Calculated properties

DFT (PBEsol) gives HfAg2Cs2Se4 (space group No. 21) a mean electron mass of 0.30 m_e.
r2SCAN meta-GGA predicts that MgMoN2 (space group P63/mmc) has a mean electron mass of 0.61 m_e.